First-principles data

SevenNet-l3i5 (machine-learned potential) gives rhombohedral W2VMoC4 (space group R3m) (remark: without LO-TO splitting) a highest-frequency Γ mode without LO–TO splitting of 717 cm⁻¹.